Simulation summary

compound  space group  theory  per-atom electron population of the occupied O(2p) states  normalized first moment of the occupied O 2p projected density of states about the VBM [eV]  per-atom electron population of the occupied Se(4p) states  normalized first moment of the occupied Se 4p projected density of states about the VBM [eV]
C8H7KO2Se  P21/c  r²SCAN+rVV10  4.4  -4.85  4.5  -0.98